a-HfO2 (6.7 OH/nm²), (cyclopentadienyl)tris(dimethylamido)hafnium adsorbed on a full inhibitor layer of 3-hexyne (bound by hexyne + H* → C6H11*; 2.5 per nm²), less one molecule per cell,, in-plane cell area 1.19 nm² by rev-vdW-DF2//r2SCAN+rVV10 (remark: not checked against measurements; one patch of a glass that a learned potential made) => molecular adsorption energy (negative if bound) -0.98 eV
interstitial O at the coincidence interface of NiAl(110) with O-terminated α-quartz SiO2(0001), one solute atom per 1.74 nm², matched at 15:8 surface cells, rotated by 30°, SiO2 strained by 2.9% and 0.8% by GGA-PBEsol (remark: not checked against measurements; an idealized interface, with no sites tried inside the SiO2; the partner has distorted) => segregation energy from an interstitial site in bulk NiAl (negative if bound) (most stable site) -2.89 eV
Al(2,4-pentanedionato)(CH3)2 adsorbed on the (211) face of Rh, acac: acetylacetonate by rev-vdW-DF2 (remark: some starts fell apart, so it may be short-lived) => shortest bond from adsorbate Al to surface Rh 2.47 Å, shortest bond from adsorbate C to surface Rh 2.17 Å, shortest bond from adsorbate H to surface Rh 1.98 Å, shortest bond from adsorbate O to surface Rh 2.01 Å, longest Al-C bond length within the adsorbate 2.30 Å, longest C-C bond length within the adsorbate 1.51 Å
Si(110) with H termination away from the reaction site, reaction SnCl4(g) → SnCl3* + Cl* (dissociative adsorption) at two bonded surface atoms (bare Si and bare Si), in-plane supercell area 1.25 nm² by HSE06-D3(BJ)//r2SCAN+rVV10 with a ωB97M-V cluster correction (remark: not checked against measurements) => reaction energy (from the separated reactants to the product) -3.31 eV
SiMe3Cl adsorbed on bare Mo(110), coverage 0.89 per nm², intact by r2SCAN+rVV10 (remark: this method missed its lab check; at best metastable, as a reacted form is lower in r2SCAN+rVV10) => adsorption energy (negative if bound) -0.80 eV
gas-phase reaction Zn(acac)2(NH2Me) → Zn(acac)2 + MeNH2, acac: acetylacetonato by a collision-limit estimate on PBE0-D3(BJ) (remark: not checked against measurements) => log10 of an upper bound on the high-pressure rate constant in s⁻¹ (200 °C) 12.5
amorphous phase of InGaZnO4 (270 K/ps quench), Ga atom (bonded to 4 O; 2.52 Å from the defect) at an O vacancy (charge +2; the missing O was bonded to 1 Ga and 2 Zn; nearest metals Zn at 2.2 Å, Zn at 2.4 Å, Ga at 2.5 Å, Ga at 2.7 Å and Ga at 2.7 Å) by r²SCAN (remark: not checked against measurements; a learned potential made the glass; includes a lasting rearrangement of the glass; without the cell's charged background, about 0.2 eV higher per unit of positive charge; with the core hole its sign may differ) => initial-state Ga 1s binding-energy shift (relative to its element's mean in the defect-free film) 0.34 eV, initial-state Ga 1s binding-energy shift (relative to the same atom without the defect) 0.56 eV
reaction of the OH⁻ anion with Si(OH)3–OSiF3 (model compound for SiO2) that cleaves the Si–O linkage in water, associative attack at 1 molar etchant, with 3 more water molecules included explicitly by PBE0-D3(BJ)/SMD//B3LYP-D4 (remark: this method missed its lab check) => Gibbs energy barrier at 25 °C (largest rise from the reactants or any minimum reached first) 56.3 kJ/mol, log10 of the Eyring rate per bond in s⁻¹ (25 °C, 1 mol/L of etchant) 2.9
fcc Ir Σ5 (210)[001] symmetric tilt grain boundary with H segregant, with 1.21 solute atoms per square nanometre by RPBE (remark: the same calculation in r2SCAN missed its lab check) => segregation energy from its most stable site in bulk Ir (negative if bound) (most stable site) -0.82 eV
pristine Ru(0001), surface Ru atom (bonded to H and 9 Ru, and to S of the adsorbate; 0.1 Å above the adsorbate-free surface's top heavy atom) beside reacted HexSH (split into C6H13S (on Ru) and H (on Ru)), 0.99 nm⁻² coverage by r2SCAN ΔSCF on r2SCAN+rVV10 geometries (remark: its lab check passed, but had no case like this; other products may be lower) => core-level Ru 3d5/2 binding energy (from the Fermi level, calibrated to one measured line) 279.77 eV, core-level Ru 3d5/2 binding-energy shift (relative to the substrate's own line) -0.23 eV, initial-state part of the Ru 3d5/2 shift (relative to the substrate's own line) -0.21 eV, final-state (screening) part of the Ru 3d5/2 shift (relative to the substrate's own line) -0.02 eV
TiN(001)/monoclinic HfO2(010)/TiN(001) capacitor, Ti atom (bonded to 5 N at 1.99 to 2.14 Å and 1 F at 2.16 Å; bonded to the added F; in the electrode's outer plane) at interstitial F (2.0 Å into the monoclinic HfO2(010) from the electrode's outer plane) in a stack by PBEsol ΔSCF on r2SCAN geometries (remark: atoms' shifts narrowly missed their lab check; one small model of the interface; the stack has a lower, rebuilt form; includes a wider rearrangement of the stack; atoms move off their sites) => core-level Ti 2p3/2 binding energy (from the Fermi level, calibrated to one measured line) 455.52 eV, core-level Ti 2p binding-energy shift (relative to the mean line inside the electrode without the defect) 0.00 eV, initial-state part of the Ti 2p shift (relative to the mean line inside the electrode without the defect) -0.03 eV, final-state (screening) part of the Ti 2p shift (relative to the mean line inside the electrode without the defect) 0.03 eV
interstitial H in a non-crystalline In-Ga-Zn mixed oxide (In:Ga:Zn = 2:1:2 by moles of metal), q = +1, hydroxyl, d(O–Ga) = 1.91 Å, d(O–Zn) = 2.08 Å, d(O–In) = 2.57 Å, d(H···O) = 1.7 Å to the next O by r²SCAN (remark: a learned potential made the glass; this method's wavenumbers just missed their lab check) => harmonic O-H stretch wavenumber 3109 cm-1, O-H bond length 0.997 Å, Bader charge of H 0.62 e
NiAl(110) slab with one B atom substituted at the Al site 4.2 Å below its Al/Ni-terminated surface by r2SCAN+rVV10 on rescaled rev-vdW-DF2 geometries (remark: the same calculation in rev-vdW-DF2 missed its lab check on pure metals) => substitution energy (B taken from gaseous BH3 minus 3/2 H2, Al returned to solid Al) 1.25 eV
P in place of one Ni atom 4.0 Å below the ferromagnetic Ni(111) surface by r2SCAN+rVV10 on rescaled rev-vdW-DF2 geometries (remark: the same calculation in rev-vdW-DF2 missed its lab check on pure metals) => substitution energy (P taken from gaseous PH3 minus 3/2 H2, Ni returned to ferromagnetic solid Ni) -1.12 eV
interstitial O in a stack of amorphous Al2O3 between W(110) electrodes with 6.2 more O per nm², 3.3 Å inside the electrode from interface 1, 8.8×10¹³ per cm² by LAK (remark: one site in one model; only its sign was checked against measurements) => shift of the electron barrier (positive if the effective work function rises) 0.00 eV
amorphous SiO2 with 4.1 OH per nm², tetrakis(ethylmethylamido)hafnium adsorbed on a full inhibitor layer of (dimethylamino)trimethylsilane (bound by SiMe3(NMe2) + H* → SiC3H9* + C2H7N; 2.8 per nm²), 1.45 nm² cell by r2SCAN+rVV10 (remark: not checked against measurements; one patch of a glass that a learned potential made; the slab has a lower form) => molecular adsorption energy (negative if bound) -0.74 eV